Crystal & Symmetry & System & Functional & Remark & Result \\
\hline
rutile titania & - & F substituting for O complexed with F substituting for O, charge 0, spin 1, about C2 symmetry, nucleus: O with 3 Ti at 1.87 to 2.02 Å, 2.02 Å from the atom with the most spin, mean of 2 alike & r2SCAN on HSE06 geometries & in a test radical the isotropic part was over 25% off the all-electron value & isotropic ¹⁷O hyperfine coupling a 1.97 MHz; axial ¹⁷O hyperfine coupling b (A∥ = a + 2b) -0.89 MHz \\
(110)-oriented ZnF₂ surface & - & reaction Zn(OiPr)2* → Zn vacancy + Zn(OiPr)2(g) at a top Zn atom (originally bonded to 5 F), lateral cell area of 1.65 nm² & r2SCAN+rVV10 & not checked against measurements; a state may be metastable & desorption energy of the etch product 4.41 eV \\
amorphous In-Ga-O with In:Ga = 1:5 & - & O atom (bonded to 1 In and 2 Ga; 2.43 Å from the defect) at interstitial H (charge -1; as a hydroxyl; nearest metals Ga at 2.3 Å, Ga at 2.5 Å, Ga at 2.6 Å, Ga at 2.7 Å and Ga at 2.9 Å) & HSE06 on r2SCAN geometries & such values missed their lab check; a learned potential made the glass; metals trap two of the electrons, and in HSE06 such forms are almost never as stable as charge +1; includes a lasting rearrangement of the glass & quadrupole coupling C_Q of ¹⁷O 4.92 MHz \\
α-Al2O3 & R-3c & Y on Al's site next to interstitial H, charge +1, atom: Y with 7 O at 2.04 to 3.06 Å, part of the defect & r2SCAN meta-GGA & - & Bader charge of Y (ground state) 2.18 e \\
a-InGaZnO (In:Ga:Zn = 2:1:2) & - & Ga atom (bonded to 4 O at 1.80 to 1.88 Å), defect-free quenched configuration #7 & r2SCAN meta-GGA & such values missed their lab check; a learned potential made the glass & quadrupole coupling C_Q of ⁷¹Ga -15.6 MHz; field-gradient asymmetry η 0.49 \\
hydroxyl-covered wurtzite-type ZnO(0001) bearing 5.6 bridge-bonded OH groups per square nanometer & - & Zn atom (bonded to 2 C, and to O and 2 Zn of the surface) of intact adsorbed ZnEt2, θ = 0.92 nm⁻² & PBEsol ΔSCF on r2SCAN+rVV10 geometries & its lab check passed, but had no case like this; the slab has an unscreened polarization field; the slab's own field lowers the top's lines by roughly 0.2 eV against the substrate's; at best metastable, as a reacted form is lower; a bond of the surface opens & core-level Zn 2p3/2 binding-energy shift (relative to the substrate's own line) 1.01 eV \\
N on C's site with added H near the interface of nitrided SiO2 on the polar faces of 4H-SiC & - & 1.4 Å into the 4H-SiC from interface 1, the Si face, (0001), of 4H-SiC against nitrided SiO2 & TASK & one site in one model; shallow levels aren't counted; its depth differs with its charge & stable charge with the Fermi level at the VBM of 4H-SiC 2 e; stable charge with the Fermi level at the CBM of 4H-SiC -1 e \\
rutile germanium oxide & P4₂/mnm, no. 136 & vanadium substituting for Ge, charge 0, spin 1/2, about D2h symmetry, nucleus: O with 3 Ge at 1.88 to 1.91 Å, 3.34 Å from the atom with the most spin, mean of 4 alike & r2SCAN on HSE06 geometries & - & quadrupole coupling eQVzz/h of ¹⁷O 7.85 MHz; net spin on the atom (in its Voronoi cell) 0.001 electrons \\
(0001)-oriented β-Si₃N₄ covered by NH₂ and NH species at respective areal densities of 6.0 and 6.0 per nm² & - & etch step (*N)2(*NH)SiCl + Cl2(g) → (*N)(*NH)SiCl2 + *NCl (Cl2 breaking the Si-N back bond (to *N)), periodic slab with a lateral area of 1.50 nm² & r2SCAN+rVV10 & charges from the smooth valence density & total Bader charge of the atoms that came from the gas (with the products adsorbed) -0.80 e \\
initially bare CoSi2(111), ending in a Si-Co-Si trilayer, after adsorbing 3.6 I per nm² & - & 1.10 nm² cell & r2SCAN+rVV10 & - & mean Bader charge before the modification (surface Co bonded to 1 I of the added atoms) -1.02 e; mean Bader charge after the modification (surface Co bonded to 1 I of the added atoms) -0.86 e; mean length of the intact back bonds to Si before the modification (surface Co bonded to 1 I of the added atoms) 2.287 Å; mean length of the intact back bonds to Si after the modification (surface Co bonded to 1 I of the added atoms) 2.320 Å \\
a-InGaZnO (In:Ga:Zn = 4:2:3) & - & O atom (neighbours Ga at 1.87 Å (which has 4 O), In at 2.13 Å (6 O), In at 2.16 Å (5 O)), quenched, defect-free, sample ID 6, 1 eV broadening applied, energy calibrant: measured ZnO peak & r2SCAN with half a core hole & such values missed their lab check; a learned potential made the glass & onset of the O K-edge absorption (where the cross-section reaches 0.25 Mb) 531.55 eV; centroid of the O K-edge absorption (over 528 to 548 eV) 538.87 eV; peak energy of the O K-edge absorption (1st of 6 peaks) 533.6 eV; peak energy of the O K-edge absorption (2nd of 6 peaks) 535.5 eV; peak energy of the O K-edge absorption (3rd of 6 peaks) 538.4 eV; peak energy of the O K-edge absorption (4th of 6 peaks) 540.6 eV \\
bare RuAl(110) surface & - & ordered monolayer of the amine C12H27N (R-NH2 → RNH2*, R = dodecyl), Γ = 3.99 molecules nm⁻², 1/cell & rev-vdW-DF2 & not checked against measurements; r2SCAN+rVV10's magnetism here may be an artefact & reaction energy per molecule (from the uncoated surface and the gas, negative if favourable) -1.98 eV; reaction energy per area (from the uncoated surface and the gas, negative if favourable) -7.9 eV/nm²; work function of the uncoated surface 4.97 eV \\
monoclinic gallia & - & Hg substituting for Ga, defect charge -1, Ga site with CN = 6, host d(Ga–O) = 1.94–2.07 Å & r2SCAN meta-GGA & such values missed their lab check & initial-state O 1s binding-energy shift from the perfect crystal (one atom 2.2 Å from the defect's centre, the lower in value of 2 sorts there) -0.81 eV; initial-state O 1s binding-energy shift from the perfect crystal (mean over 2 atoms 2.2 Å from the defect's centre, the higher in value of 2 sorts there) -0.67 eV; initial-state O 1s binding-energy shift from the perfect crystal (one atom 2.3 Å from the defect's centre) -0.67 eV; initial-state O 1s binding-energy shift from the perfect crystal (mean over 2 atoms 2.4 Å from the defect's centre) -0.71 eV; initial-state O 1s binding-energy shift from the perfect crystal (one atom 3.1 Å from the defect's centre) 0.01 eV \\
an N vacancy with added H near the interface of Si2N2O on Si(001) & - & 0.2 Å into the Si from interface 1 & TASK & one site in one model; one charge is only metastable; the passivant doesn't stay bonded at the defect; the defect moves or rebonds away from this site; includes a wider rearrangement of the stack; its depth differs with its charge; the same calculation in HSE06 missed its lab check & transition level above valence band of Si (+2/0) -0.63 eV \\
Y-doped layered hexagonal AlN (33.3% of cation sites, layers held flat) & - & epitaxial constraint: wurtzite-phase (0001), biaxial strain -2%, single quasirandom configuration, Al₃₂Y₁₆N₄₈ & r2SCAN meta-GGA & not checked against measurements & energy relative to the wurtzite film 436.1 meV per formula unit \\
bare NiAl(110) & - & ordered monolayer of the alkyne C8H6 (R-C≡CH → RCC* + ½ H2, R = phenyl), 3.46 molecules per nm², 2 per cell & BEEF-vdW on rev-vdW-DF2 geometries & this kind of calculation missed its lab check; such changes were mostly too negative & change in work function on coating -1.44 eV \\
amorphous In-Zn oxide (In:Zn = 2:1) & - & O atom (bonded to 2 In and 2 Zn; 3.68 Å from the defect) at an O vacancy (charge +2; the missing O was bonded to 3 In and 1 Zn; nearest metals Zn at 2.0 Å, In at 2.4 Å, In at 2.5 Å, In at 2.6 Å and In at 3.3 Å) & LAK on r2SCAN geometries & such values missed their lab check; a learned potential made the glass & quadrupole coupling C_Q of ¹⁷O -1.11 MHz \\
hydroxylated (101) face of α-cristobalite SiO₂ with 4.9 OH nm⁻² present as single silanols & - & band of the bend of CH bonded to two C and Ru (mixed with the C-C stretch of CH bonded to two C and Ru; the highest in wavenumber of 5 such; 2 modes per cell) at the reacting site before the step O-Ru(C5H5)* + H2O → O-Ru(OH)* + CpH (earlier: RuCp2 binds at O-H and loses Cp as CpH), lateral cell size 1.6 nm² & rev-vdW-DF2 & not checked against measurements & infrared intensity (per cell, field normal to the surface) 0.6 km/mol \\
substitutional F at the O site in amorphous InGaZnO₄ & - & O site coordinated by one Zn (1.97 Å), one Ga (2.01 Å) and two In (2.11, 2.54 Å) in the pristine host & HISS & a learned potential made the glass; not checked against measurements; one site in one model & Fermi level, counted upwards from the conduction band minimum, at which the ion takes two electrons and parts into a neutral O vacancy and a distant ion (charge +1) 0.22 eV \\
gallium(III) arsenide & - & C substituting for As complexed with S substituting for As, charge-state-specific ground-state geometry & DD-r2SCAN & - & lowest principal value of the elastic dipole (positive if it expands the crystal) (charge 0) -14.5 eV; middle principal value of the elastic dipole (positive if it expands the crystal) (charge 0) -14.4 eV; highest principal value of the elastic dipole (positive if it expands the crystal) (charge 0) -12.5 eV \\
HZO & P-1, no. 2 & Rh substituting for Zr, alloy with an ordered atomic arrangement & DD-RSH-CAM & this charge state isn't settled & distance from the Rh atom to its nearest neighbour, O (charge 0) 1.90 Å; displacement of the Rh atom from the lattice site (charge 0) 0.24 Å; distance from the Rh atom to its nearest neighbour, O (charge -1) 1.96 Å; displacement of the Rh atom from the lattice site (charge -1) 0.29 Å; distance from the Rh atom to its nearest neighbour, O (charge -2) 2.00 Å; displacement of the Rh atom from the lattice site (charge -2) 0.33 Å \\
one Pb atom on free-standing monolayer 1H-MoSe2 with one Mo vacancy & - & - & r2SCAN+rVV10 & not checked against measurements; a trap on the path costs more to leave; leaving the opening costs more & barrier to pass through the sheet from where it lands 0.99 eV \\
cubic Al₃GaP₄ & P-43m, no. 215 & W interstitial, alloy with an ordered atomic arrangement & r2SCAN with HSE06 band edges & a lower state may be missing; spin-orbit coupling matters here, and is left out; less sure for a partly filled d or f shell; a charge may not be stable; an unsure finite-size correction & transition level above valence band (+3/+2) 0.13 eV; transition level below conduction band (+3/+2) 2.18 eV \\
MoO2Br2 adsorbed on Mo/Si-terminated tetragonal MoSi2(110) & - & - & rev-vdW-DF2 & this method missed its lab check & adsorption energy (negative if bound) -3.97 eV; formation energy (against Mo(s), HBr(g), H2O(g) and H2(g)) -4.60 eV \\